{"formula": "HgCu2Cs2SeS2", "sg": "Pmma, No. 51", "xc": "r2SCAN+rVV10", "E_form [eV/atom]": -0.65}
{"formula": "NaFeCO6Se", "sg": "R3, No. 146", "xc": "r2SCAN+U", "E_form [eV/atom]": -1.49}